First-principles data

Task: estimate the LAK on r²SCAN geometries result for an O atom (bonded to 4 Zn at 1.96 to 2.14 Å) in amorphous indium-zinc oxide (1:3 In:Zn) (quenched structure 3, no defects) (remark: such values missed their lab check; a learned potential made the glass; the sign means little, as η is near 1).
Answer: ¹⁷O quadrupolar coupling constant C_Q -2.17 MHz

Q: What does B3LYP-D4/C-PCM give for the fifth transition state in the aqueous cleavage of the Si-N bond of Si(NHSiH3)2(NH2)-NH2 (a cluster model of silicon nitride) by water (helped by H2PO4⁻) (3 further explicit waters, etchant at 1 mol/L, associative path; at this point: Si-O breaks)?
A: The distance between the central Si and the leaving N is 1.983 Å and the absolute value of the imaginary frequency is 61 cm^-1.

Q: What does rev-vdW-DF2 give for the band of the O-H stretch of OH bonded to Si (2 modes per cell) at the reacting site before the step O-H* + SiMe3Cl → O-SiMe2Cl* + CH4 on amorphous SiO2 surface model (OH coverage = 4.1 nm⁻²) (1.5 nm² per periodic cell) (remark: such values missed their lab check in r2SCAN+rVV10; one small patch, and a learned potential made the glass)?
A: The intensity-weighted centroid of the harmonic frequencies is 3716 cm^-1.

Q: What does transition-state theory with Eckart tunneling on PW6B95-D3(BJ)//ωB97X-D3(BJ) give for the gas-phase oxidative addition Co(CO)2(NO) + HCl → CoHCl(CO)2(NO) (remark: the same calculation in ωB97M-V missed its lab check on rates; spin-contaminated; may be far slower at low pressure)?
A: The common logarithm of the high-pressure limiting rate coefficient in cm³ molecule⁻¹ s⁻¹ at 100 °C is -16.7, the common logarithm of the high-pressure limiting rate coefficient in cm³ molecule⁻¹ s⁻¹ at 200 °C is -16.0, the common logarithm of the high-pressure limiting rate coefficient in cm³ molecule⁻¹ s⁻¹ at 300 °C is -15.5 and the common logarithm of the high-pressure limiting rate coefficient in cm³ molecule⁻¹ s⁻¹ at 400 °C is -15.1.

Q: What does RPBE ΔSCF on r²SCAN+rVV10 geometries give for a Ru atom (in C14H17Ru; bonded to 10 C) of the adsorbed product of the step Ru(EtCp)2 → C14H17Ru* + H* (Ru(EtCp)2 dissociates at a C-H bond of an ethyl's CH3) on Ir(111), with a quarter layer of O in fcc hollows (2×2) (coverage 0.98 per nm²) (remark: its lab check passed, but had no case like this; its calibration, in a metal, may not carry over; the product may have lower forms; less sure for a transition metal in a compound)?
A: The Fermi-referenced Ru 3d5/2 XPS binding energy calibrated to a single measured peak is 279.86 eV.

Task: estimate the PBE0-D3(BJ)//ωB97X-D3(BJ) result for the gas-phase dissociative electron attachment e⁻ + BH3(py) → BH2(py)⁻ + H (py: pyridine) (remark: not checked against measurements).
Answer: Eth (thermochemical, 0 K) 2.46 eV

Task: estimate the HSE06 result for the F(O)-N(O) associate in monoclinic ZrO2 (most stable geometry for each charge state) (remark: the supercell may bias an open shell's anisotropy; unreliable, as a carrier is only weakly bound; not checked against measurements).
Answer: lowest principal value of the defect elastic dipole, q = -1, Fermi energy at the valence-band maximum (expansion positive) 0.7 eV, intermediate principal value of the elastic dipole tensor (positive = expansive) for charge state -1, Fermi level at the VBM 2.8 eV and highest principal component of the elastic dipole tensor, P_max (charge state -1, Fermi level at the valence band maximum, positive for expansion of the host) 8.3 eV

Q: What does r²SCAN-D4//ωB97X-D3(BJ) give for the gas-phase dissociative ionization e⁻ + SiMeF3 → SiMeF2⁺ + F + 2 e⁻ (remark: not checked against measurements)?
A: The Eth (thermochemical, 0 K) is 14.67 eV.

Q: What does HSE06 give for an O dangling bond (backed by one Si) near the interface of SiO2 on Si(001) (3.8 Å into the amorphous SiO2 from interface 1, total charge 0, reaction: O-H → bare O + H on a nearby anion) (remark: one path at one site in one model; not checked against measurements)?
A: The EFS − EIS is 2.35 eV.

Task: estimate the r²SCAN with HSE06 band edges result for Ti on Y's site in YAl3N4 in Cm (an ordered alloy, in the growth that favours it most, with chemical potentials relative to the elements of -1.06 eV for Ti and -1.08 eV for Y) (remark: the host itself is unstable; the chemical potentials are unsure; not checked against measurements).
Answer: formation energy (charge +1, Fermi level at VBM) -3.86 eV and defect formation energy at mid-gap -2.00 eV

Task: estimate the rev-vdW-DF2 result for SiH adsorbed on Mo(110) precovered with 10.7 O per nm² (1.12 nm² cell) (remark: the layer has a lower arrangement that the search missed).
Answer: d_min(Si–Mo), adsorbate Si to surface Mo 2.48 Å and d(Si–H) in the adsorbate 1.50 Å

Task: estimate the r2SCAN result for an O vacancy with added NH near the interface of amorphous Al2O3 on amorphous InGaZnO4 (0.6 Å into the amorphous Al2O3 from interface 1) (remark: one site in one model; a lower structure may be missing; the passivant doesn't stay bonded at the defect; not checked against measurements).
Answer: ΔE of passivation exchanging atoms with molecular N2 and H2 (negative means exothermic), EF = midgap of amorphous InGaZnO4 1.75 eV and energy of the passivation reaction with NH3 that releases H2 (negative = exothermic), EF at midgap of amorphous InGaZnO4 2.74 eV

Q: What does PBEsol give for polar orthorhombic (Pca21) ZrO2 with Y on 6.25% of the cation sites and Ta on 6.25% of the cation sites (Zr28Y2Ta2O64 SQS (one configuration), (001) film strained biaxially by 0%, collective polarization reversal, o-t-o path) (remark: not checked against measurements)?
A: The ΔE(reversed − initial), same dopant site occupancy is -3.5 meV per formula unit and the Ps along c (ΔP/2) is 53.6 μC/cm².

Q: What does r²SCAN on r²SCAN+rVV10 geometries give for a C atom (in C3H8Si; bonded to 3 H and Si; one of 2 alike) of reacted SiMe3Cl (split into C3H8Si (on N and Si), H (on N) and Cl (on Si)) on bare (0001) face of beta-Si3N4 (coverage 0.67 × 10¹⁴ cm⁻²) (remark: the surface is metastable, as it has a lower form; other products may be lower)?
A: The Q_Bader of C (ground state) is -0.70 e, the Bader charge on C in the core-hole state, including the charge of the hole is -1.40 e, the adsorbate Bader electron gain in the core-hole state (overstates charge transfer) is 0.17 and the spread of the C 1s initial-state shifts across like atoms (highest minus lowest) is 0.10 eV.

Q: What does HSE06 give for the point defect Os(Hf) in monoclinic HfO2 (net spin moment: 2 μB for charge +2, 3 μB for charge +1) (remark: a lower electronic state was found; such values missed their lab check)?
A: The emission linewidth at 0 K for electron capture by the +2 charge state is 0.57 eV.

Task: estimate the LAK + Boltzmann transport with a constant mean free path result for Hf5Ge3 in P63/mcm (r2SCAN structure) (remark: not checked against measurements).
Answer: transverse orbital magnetoresistance ratio averaged over three axes for field times mean free path of 100 T nm 2.2 %, transverse orbital magnetoresistance ratio averaged over three axes for field times mean free path of 1000 T nm 43 %, longitudinal orbital magnetoresistance Δρ/ρ at Bℓ = 100 T nm, averaged over three axes 0.93 % and longitudinal orbital magnetoresistance Δρ/ρ at Bℓ = 1000 T nm, averaged over three axes 15 %